First-principles data

Q: What does r²SCAN+rVV10 give for orthorhombic Ba₂PdSe in Cmcm?
A: The reflectance at a wavelength of 450 nm is 26 %, the reflectance at a wavelength of 550 nm is 30 %, the reflectance at a wavelength of 633 nm is 25 % and the reflectance at a wavelength of 650 nm is 25 %.

Q: What does DFT (r2SCAN) give for tetragonal BiF₄ in I4₁/amd?
A: The G is 22.4 GPa, the Young's modulus E is 59.0 GPa, the Poisson's ratio is 0.32, the D_calc is 6.64 g cm⁻³, the hydrostatic bulk modulus is 38.7 GPa and the universal elastic anisotropy (A_U) is 3.1.

Task: estimate the DFT (r2SCAN) result for tetragonal B₂TiV₂ in P4/mbm.
Answer: σ_abs/V for a small spherical nanoparticle in water at λ = 400–700 nm 12 μm²/μm³ and σ_abs/V for a small spherical nanoparticle in water at λ = 700–1350 nm 5.4 μm²/μm³

Task: estimate the DFT (r2SCAN) result for SrMgBe2F8 in C2/m.
Answer: energy separation between the two highest valence bands 0.34 eV